## fluorinated α-Al2O3(0001), with 15.3 F per nm², ligand transfer F* + Si(CH3)3(OCH3) → OCH3* + SiF(CH3)3, which hands OCH3 to a top Al atom (originally bonded to 3 O and 3 F), 1.37 nm² cell
HSE06-D3(BJ)//r²SCAN+rVV10 results
remark: not checked against measurements; a surface atom is also pulled from its site; the product has a lower form
ΔEr from isolated reactants to desorbed products: 2.46 eV
desorption energy of the gaseous reaction product: 1.13 eV

## reaction Hf(N(CH3)2)2(NH2)(Cp)* → Hf(N(CH3)2)(NH2)(Cp)* + N(CH3)2* on Hf/N-terminated HfN(100)
optB88-vdW//rev-vdW-DF2 results
remark: the same calculation in rev-vdW-DF2 missed its lab check
reaction barrier measured from the adsorbed reactant: 0.55 eV

## rhombohedral BaTiO3, Au_Ba
G0W0@r²SCAN + r²SCAN relaxation energies results
remark: spin-orbit coupling matters here, and is left out; less sure for a partly filled d or f shell; the carriers may be the host's own; a charge may not be stable; the host's gap is unsure; a doubtful quasiparticle; not converged with the cell's size; not checked against measurements
(+3/+2) charge transition level above the VBM: 0.00 eV

## grain-boundary diffusion of Si in the Σ9 (114)[1-10] symmetric tilt boundary of bcc Mo
PBEsol results
remark: the same calculation in r2SCAN missed its lab check
Em(Si_Mo–V_Mo) along [1-10]: 1.24 eV
Em(Si_Mo–V_Mo) along [22-1]: 2.32 eV
energy barrier for Si interstitial or interstitialcy migration along [1-10]: 1.17 eV

## bare Rh(111), band of the Al-Cl stretch of Cl bonded to Al (one mode per cell) at the reacting site after the step AlCl3 → AlCl2* + Cl*, 1.0 nm² cell
rev-vdW-DF2 results
remark: the product may have lower forms
mean bond distance of the stretching bonds: 2.110 Å

## HfZrO4 in Pc, Sc on Hf's site next to Sc on Hf's site, polar orthorhombic phase, Hf and Zr in alternate (001) planes, charge -1, spin 1/2, about C1 symmetry, nucleus: Zr with 7 O at 2.04 to 2.25 Å, 2.25 Å from the atom with the most spin
HSE06 results
remark: this charge is never the stable one; the isotropic part is numerically unsure by about 3 MHz; the isotropic part lacks core polarization
⁹¹Zr hyperfine interaction tensor eigenvalue closest to zero: 9.26 MHz
intermediate-magnitude principal value of the ⁹¹Zr hyperfine tensor: 9.39 MHz
largest-magnitude principal value of the ⁹¹Zr hyperfine tensor: 10.1 MHz

## a-Na2Si2O5, one H2O molecule, at one cell's bottleneck, in a ring of 4 Na, 2 Si and 6 O atoms, centred 1.45 Å from the nearest atom of the undisturbed glass, closest contact H to O 1.53 Å
transition-state theory on r²SCAN+rVV10 results
remark: not checked against measurements; a learned potential made the glass; bonds of the glass change; may hold only below about 10^-8 Pa; for the intact gas, which may also react with the glass; a lower path may be missing; uncertain by an order of magnitude or more; a real film may be far more permeable
log10 P at 25 °C for that cell (dilute-gas permeability P in mol/(m·s·Pa)): -11.5

## hydrogen interstitial (H_i) in a-In-Ga-Zn-O with In:Ga:Zn = 2:1:1, 171-atom cell, configuration 7, Fermi energy at the conduction band edge, ½H2 reference
HISS results
remark: a learned potential made the glass; the activation energy is too high, to judge by measurements
formation plus migration energy for long-range diffusion, from the lowest-energy site, charge state +1: 0.33 eV

## amorphous gallium-zinc oxide (1:1 Ga:Zn), O atom (bonded to 2 Ga and 1 Zn; 2.85 Å from the defect) at an O vacancy holding one H (charge -1; as H on metal; the missing O was bonded to 2 Ga and 1 Zn; nearest metals Ga at 1.9 Å, Zn at 2.1 Å, Ga at 2.6 Å, Zn at 3.0 Å and Zn at 3.1 Å)
HSE06 on r²SCAN geometries results
remark: such values missed their lab check; a learned potential made the glass; metals trap two of the electrons
NQCC C_Q for ¹⁷O: 4.70 MHz

## amorphous indium-zinc oxide (1:3 In:Zn), O atom (bonded to 1 In and 3 Zn; 3.01 Å from the defect) at an O vacancy (charge +2; the missing O was bonded to 2 In and 1 Zn; nearest metals In at 2.4 Å, In at 2.4 Å, Zn at 2.7 Å, Zn at 3.0 Å and Zn at 3.4 Å)
r2SCAN results
remark: such values missed their lab check; a learned potential made the glass
NQCC C_Q for ¹⁷O: 2.41 MHz
asymmetry parameter of the nuclear quadrupole interaction: 0.75

## platinum cluster (n = 6) on a monolayer MoSe2 support, unreacted with the surface
r²SCAN+rVV10 results
remark: this method missed its lab check
heaped or upright minus flat-lying energy difference: -1.20 eV

## initially bare Si0.5Ge0.5(100)-p(2×2) with buckled dimers after adsorption of 8.2 Cl per nm², removal of one surface atom as GeCl4(g), cell area 1.23 nm²
rev-vdW-DF2//r²SCAN+rVV10 results
remark: not checked against measurements; a rebuilt layer, which a real surface needn't reach; an upper bound; one random arrangement of the alloy
lowest removal energy found among the sites, with any ligands supplied by the surface: 4.98 eV

## α-cristobalite SiO2(101) surface with 4.9 single silanol groups/nm², reaction Ge-O-H* + SiCl4 → Ge-O-SiCl3* + HCl (next cycle's ligand exchange; following O-H* + GeCl4 → O-GeCl3* + HCl and then O-GeCl3* + H2O → O-GeCl2(OH)* + HCl and then O-GeCl2(OH)* + H2O → O-GeCl(OH)2* + HCl and then O-GeCl(OH)2* + H2O → O-Ge(OH)3* + HCl; the grafted Ge is bonded to one O of the surface), simulation cell of area 1.63 nm²
transition-state theory on rev-vdW-DF2//r²SCAN+rVV10 results
remark: r2SCAN+rVV10 missed its lab check on barriers; a lower path may exist
log10 of the first-order rate constant in s⁻¹ for barrier crossing from the adsorbed state at 300 °C: 5.3
log10 of the first-order rate constant in s⁻¹ for barrier crossing from the adsorbed state at 400 °C: 6.3

## vapor-phase conversion of Ru(CH2CHCH2)2 into RuH(CH2CHCH2)2(OH) via H2O oxidative addition
r²SCAN-D4//ωB97X-D3(BJ) results
remark: the same calculation in ωB97M-V missed its lab check on transition metals' reaction enthalpies
enthalpy of reaction at 298 K: -65.9 kJ/mol

## gas-phase reaction Cu[MeC(NMe)2] + OH → Cu(CH3NC(CH2)NCH3) + H2O, Me-amd: N,N'-dimethylacetamidinate
ωB97X-D3(BJ) results
Δ‡S at 298 K and 1 bar (doublet PES, referenced to separated reactants): -172.4 J/(mol K)
zero-point energy of the doublet transition state relative to the separated reactants: -0.8 kJ/mol

## 3R-MoS2 in R3m, Au on Mo's site
r²SCAN+rVV10 with HSE06 band edges results
remark: such peaks were too low in GaN
PL band maximum ħω_max for radiative capture of a CBM electron in charge state 0: 0.74 eV